compound & system & method & remark & result \\
\hline
an isolated pair of neutral Ge and Hf atoms & lowest electronic state found, relative to the separate atoms & scalar-relativistic PBE0 & not checked against measurements; lacks spin-orbit coupling, which matters here & interaction energy at a separation of 1.6 Å 11.00 eV; interaction energy at a separation of 1.8 Å 2.893 eV; interaction energy at a separation of 2 Å -0.781 eV; interaction energy at a separation of 2.2 Å -2.179 eV \\
Ir substituted at the Zr position in non-crystalline Zr$_{41}$Si$_{11}$N$_{48}$ & mean over sites & r2SCAN meta-GGA & not checked against measurements; a learned potential made the glass; some hops don't start from their lowest state; other atoms move most in some hops; some hops differ from the host atom's; only 2 sites gave a value; sites were chosen for an easy hop of the host's atom & E$_{a}$(vacancy hop) − E$_{a}$(Zr self-hop), from barrier difference minus vacancy binding -1.35 eV \\
CH(CH$_{2}$CH$_{3}$)CH$_{2}$CH$_{2}$CH$_{2}$CH$_{2}$ ring adsorbed on Co(0001) & - & optB88-vdW//rev-vdW-DF2 & the same calculation in rev-vdW-DF2 missed its lab check & adsorption energy (negative values indicate binding) -0.85 eV; formation energy with CH$_{4}$(g) and H$_{2}$(g) as reference states 3.80 eV \\
a-InGaZnO$_{4}$ model prepared by cooling at 3 K/ps & O atom (bonded to 2 In and 1 Ga; 3.29 Å from the defect) at interstitial H (charge -1; as a hydroxyl; nearest metals Ga at 2.3 Å, Ga at 2.5 Å, In at 2.7 Å, In at 2.9 Å and Ga at 2.9 Å) & r2SCAN meta-GGA & not checked against measurements; a learned potential made the glass; it may ionize in a larger cell; metals trap two of the electrons, and in HSE06 such forms are almost never as stable as charge +1; includes a lasting rearrangement of the glass; without the cell's charged background, about 0.2 eV higher per unit of positive charge; with the core hole its sign may differ & O 1s XPS binding energy shift (initial-state approximation) referenced to the mean of all O sites in the defect-free film -0.08 eV; initial-state O 1s core-level shift (CLS) from the same atom's binding energy in the pristine structure 0.10 eV \\
TS1 of Si-N scission by H$_{3}$PO$_{4}$(aq) (silicon nitride modeled as the cluster Si(NHSiH$_{3}$)$_{2}$(NH$_{2}$)-NHSiH$_{3}$) & 3 further explicit waters, etchant at 1 mol/L, associative path; at this point: Si-O forms & B3LYP-D4/C-PCM & - & Si–N(leaving group) distance 1.729 Å; imaginary frequency magnitude 64 cm-1; length of the partially formed Si-O bond 2.269 Å; entering group–reaction centre–leaving group angle 81 deg \\
t-KNbO$_{3}$(001) (space group P4mm) between Co-terminated CoAl(001) electrodes in short circuit & 17 cation planes thick, ending in NbO2, CsCl-type CoAl strained to fit the film, abrupt single-domain model & LDA on r2SCAN+rVV10 geometries & the same calculation in r2SCAN+rVV10 missed its lab check; sensitive to the k-mesh; carriers spilled into the film in r2SCAN+rVV10, so barriers and fields reflect a pinned band edge, not the interface; includes any change in the interface's bonding & switching-induced shift of the electron injection barrier (P away from minus toward the electrode) 0.69 eV \\
α-cristobalite SiO2(101) with 4.9 single silanols per nm² & O atom (in H3O3Si; bonded to H and O; accepting an H bond from O, donating an H bond to O) of the adsorbed product of the step O-SiH3* + O3 → O-SiH2(OOOH)* (earlier: SiH3(NiPr2) binds at O-H and loses NiPr2 as HNiPr2), coverage 0.61 per nm² & r2SCAN on r2SCAN+rVV10 geometries & the product may have lower forms & ground-state QTAIM charge of O -0.61 e \\
gaseous Zr(GeH3)Cl3 & name: trichloro(germyl)zirconium & ωB97X-D3(BJ) & - & net atomic charge of zirconium in the Hirshfeld scheme 0.57 e; Hirshfeld charge on the germyl ligand -0.10 e; partial charge per Cl atom (Hirshfeld) -0.16 e \\
Al(CH3)3 on Cl-capped Si(111) (one Cl per top Si) & coverage 0.87 per nm², intact & rev-vdW-DF2//r2SCAN+rVV10 & not checked against measurements; at best metastable, as a reacted form is lower in r2SCAN+rVV10 & adsorption energy relative to ½ Al2Me6 0.10 eV \\
cyclo[CH$_{2}$CH$_{2}$CH$_{2}$CH$_{2}$CH](ads) → cyclo[CH$_{2}$CH$_{2}$CH$_{2}$CHCH](ads) + H(ads) over Si-terminated NbSi$_{2}$ (10$\bar{1}$2) & - & rev-vdW-DF2 & this method missed its lab check & activation energy from the adsorbed reactant 1.12 eV \\
gaseous CH2C(NH2)NH2 & - & PBE0-D3(BJ) & - & C-H bond length 1.08 Å; C-C distance 1.34 Å; C-N bond length 1.39 Å; N-H bond length 1.01 Å \\
the gas-phase dissociation Nb(O)H2⁻ → Nb(O)H + H⁻ & - & ωB97M-V//ωB97X-D3(BJ) & not checked against measurements & E$_{diss}$ at 0 K 3.68 eV \\